compound, space group, method, result
orthorhombic Ca₃Pd₂P₃, Cmcm, r2SCAN meta-GGA, number of electrons in occupied 4d states per Pd atom 9.4; normalized first moment of the occupied Pd 4d projected density of states about EF -3.35 eV; number of electrons in occupied 3p states per P atom 4.3; normalized first moment of the occupied P 3p projected density of states about EF -3.14 eV
tetragonal CsHgCl₂, I4/mmm, r2SCAN+rVV10, number of electrons in occupied 5p states per Cs atom 6.0; normalized first moment of the occupied Cs 5p projected density of states about EF -7.50 eV; number of electrons in occupied 5d states per Hg atom 10; normalized first moment of the occupied Hg 5d projected density of states about EF -6.26 eV; number of electrons in occupied 3p states per Cl atom 5.7; normalized first moment of the occupied Cl 3p projected density of states about EF -2.49 eV
orthorhombic TiPd₈Zn₂, Immm, r2SCAN meta-GGA, number of electrons in occupied 3d states per Ti atom 2.6; normalized first moment of the occupied Ti 3d projected density of states about EF -2.64 eV; number of electrons in occupied 4d states per Pd atom 9.4; normalized first moment of the occupied Pd 4d projected density of states about EF -2.73 eV; number of electrons in occupied 3d states per Zn atom 10; normalized first moment of the occupied Zn 3d projected density of states about EF -6.99 eV
tetragonal SrCu₂GeP, I4mm, r2SCAN meta-GGA, number of electrons in occupied 3d states per Cu atom 9.7; normalized first moment of the occupied Cu 3d projected density of states about EF -3.40 eV; number of electrons in occupied 4s states per Ge atom 1.6; normalized first moment of the occupied Ge 4s projected density of states about EF -8.88 eV; number of electrons in occupied 4p states per Ge atom 3.5; normalized first moment of the occupied Ge 4p projected density of states about EF -3.12 eV
C15 TaCr₂, -, r2SCAN meta-GGA, number of electrons in occupied 5d states per Ta atom 3.9; normalized first moment of the occupied Ta 5d projected density of states about EF -2.51 eV; number of electrons in occupied 3d states per Cr atom 5.2; normalized first moment of the occupied Cr 3d projected density of states about EF -2.23 eV
triclinic Te₁₇Se₁₂, P1, r2SCAN+rVV10, number of electrons in occupied 5s states per Te atom 1.9; occupied Te 5s band center relative to the valence band maximum -11.18 eV; number of electrons in occupied 5p states per Te atom 3.9; occupied Te 5p band center relative to the valence band maximum -2.98 eV; number of electrons in occupied 4p states per Se atom 4.3; occupied Se 4p band center relative to the valence band maximum -3.02 eV
orthorhombic TbOsB₄, Pbam, r2SCAN meta-GGA, number of electrons in occupied 5d states per Tb atom 2.1; normalized first moment of the occupied Tb 5d projected density of states about EF -4.54 eV; number of electrons in occupied 5d states per Os atom 6.7; normalized first moment of the occupied Os 5d projected density of states about EF -3.70 eV; number of electrons in occupied 2p states per B atom 2.5; normalized first moment of the occupied B 2p projected density of states about EF -5.13 eV
SrSc2Ni3, P4/mmm, r2SCAN meta-GGA, number of electrons in occupied 3d states per Sc atom 2.0; normalized first moment of the occupied Sc 3d projected density of states about EF -2.05 eV; number of electrons in occupied 3d states per Ni atom 9.0; normalized first moment of the occupied Ni 3d projected density of states about EF -1.75 eV
rhombohedral Tl₆PoO₆, R3̄, r2SCAN meta-GGA, number of electrons in occupied 6s states per Tl atom 1.7; occupied Tl 6s band center relative to the valence band maximum -3.50 eV; number of electrons in occupied 6p states per Tl atom 0.8; occupied Tl 6p band center relative to the valence band maximum -2.81 eV; number of electrons in occupied 6p states per Po atom 1.4; occupied Po 6p band center relative to the valence band maximum -4.65 eV
tetragonal TiFePd₂, P4/mmm, r2SCAN meta-GGA, number of electrons in occupied 3d states per Ti atom 2.8; normalized first moment of the occupied Ti 3d projected density of states about EF -2.37 eV; number of electrons in occupied 3d states per Fe atom 6.6; normalized first moment of the occupied Fe 3d projected density of states about EF -2.95 eV; number of electrons in occupied 4d states per Pd atom 9.3; normalized first moment of the occupied Pd 4d projected density of states about EF -3.91 eV
monoclinic YScNi₂Bi₂, Pm, r2SCAN meta-GGA, number of electrons in occupied 4d states per Y atom 2.3; occupied Y 4d band center relative to the valence band maximum -2.66 eV; number of electrons in occupied 3d states per Sc atom 1.9; occupied Sc 3d band center relative to the valence band maximum -2.16 eV; number of electrons in occupied 3d states per Ni atom 9.0; occupied Ni 3d band center relative to the valence band maximum -1.96 eV
Ag3CuS2, I41/a, r2SCAN meta-GGA, number of electrons in occupied 4d states per Ag atom 9.8; occupied Ag 4d band center relative to the valence band maximum -3.58 eV; number of electrons in occupied 3d states per Cu atom 9.7; occupied Cu 3d band center relative to the valence band maximum -2.03 eV; number of electrons in occupied 3p states per S atom 4.9; occupied S 3p band center relative to the valence band maximum -3.19 eV